DFT results

- orthorhombic VW (Cmmm): SevenNet-0 (machine-learned potential) average volume per atom 14.9 Å3/atom
- Mg7CdSi4 (P-43m): PBEsol reflectance (589 nm) 56.77 %, refractive index at a wavelength of 589 nm 6.663, Im(ñ) at 589 nm 1.712, refractive index at a wavelength of 193 nm 0.347, Im(ñ) at 193 nm 2.028
- hexagonal Au2In3 (P63/mmc): PET-OMAD-S (machine-learned potential) (remark: without LO-TO splitting) highest-frequency Γ mode without LO–TO splitting 140 1/cm
- cubic S4SnZn3 (P-43m): PBEsol average volume per atom 22.3 Å3/atom
- monoclinic Al5Co2Ir2Pt (C2/m), neutral V(Al) (next to 6 Al, 3 Co, 3 Ir and 2 Pt), 30-atom supercell, elemental reference states: PET-MAD-S 1.6 (machine-learned potential) (remark: doubtful: it relaxed to a cell whose proportions differ from the given one's by over 8%) E_f 2.22 eV
- Hf4Ir3RhCo4Ga4 (P-43m): PET-OMat-S (machine-learned potential) bulk modulus B 183 GPa
- tetragonal IrRuSnTi (I-4m2), neutral Ru(Sn), supercell size: 32 atoms: r2SCAN mean radial shift ⟨Δr⟩ of the defect's first neighbours (negative if inward) -0.082 angstrom, maximum host-atom displacement Δr_max 0.255 angstrom
- orthorhombic HfO8SiTi2 (Imm2), neutral V(Ti) (site 2 of 2), supercell size: 48 atoms: PBEsol (remark: doubtful: the moment doesn't fit the electron count, so bands are partly filled on this k-mesh) total spin moment per cell 2.824 μ_B, largest atomic spin magnetic moment 0.416 μ_B
- Mg5S4Se (I4/mmm): PET-OMat-S (machine-learned potential) E_form -1.38 eV/atom
- SrCaPdGa (Amm2), (010) surface, 10.9 Å film: r2SCAN+SOC electron work function 2.97 eV
- Hf2Sn3Se10 (C2/m), sheet, 1 layer: optB88-vdW electron work function 6.12 eV
- monoclinic GaIn2P3 (Cm): r2SCAN lattice constant a 15.06 angstrom, cell parameter along the b axis 4.056 angstrom, unit-cell parameter c 9.738 angstrom